DFT results

Compound	Space group	System	Theory	Result
Mg2TiSiO6	R3	-	DFT-PBEsol	softest optical mode frequency at q = 0 (negative if unstable) 241.9 cm-1; direction-averaged optical dielectric constant 4.063; n$_{avg}$ (long-wavelength limit, mean over directions) 2.016; refractive index difference n$_e$ − n$_o$ -0.192
rutile titanium dioxide	-	-1.5% biaxial strain in the (001) plane	Buckingham (force field)	energy difference ΔE with respect to the unstrained lattice 6.672 meV atom⁻¹; average in-plane stress (σ$_{xx}$ + σ$_{yy}$)/2 (tensile > 0) -7.195 GPa